Computed values

According to r2SCAN+rVV10, a vacuum-separated ZrO2 (001) slab containing 6 cation planes and constructed from the non-centrosymmetric orthorhombic structure (space group Pca2_1) (polar direction [001], 1×2 periodicity, adsorbed F⁻ (positive face) and F substituting for lattice O (negative face), each at 3 per 53 Å² cell) (remark: not checked against measurements; includes the effect of the field from its faces' net charge) has an excess normal force per unit width per face along the 5.06 Å cell edge (positive in tension) of 1.96 N/m, an excess in-plane normal force per unit width per face perpendicular to the 5.06 Å cell edge (positive in tension) of 0.84 N/m and a per-face excess shear stress magnitude along the 5.06 Å cell vector of 1.56 N/m.
According to r2SCAN+rVV10, a free-standing Hf0.5Zr0.5O2 slab (parent phase: tetragonal P42/nmc, orientation: (110), cation layers: 6) (3.6 × 3.6 × 5.2 Å cell setting, Hf/Zr ordered in alternate layers, 1 O removed per 26 Å² of each surface and 2 Cl added per atom removed) (remark: not checked against measurements; the film left that phase as it relaxed, and what it became depends on the search) has an excess normal force per unit width per face along the 5.06 Å cell edge (positive in tension) of -4.69 N/m, an excess in-plane normal force per unit width per face perpendicular to the 5.06 Å cell edge (positive in tension) of -5.32 N/m and a per-face excess shear stress magnitude along the 5.06 Å cell vector of 0.01 N/m.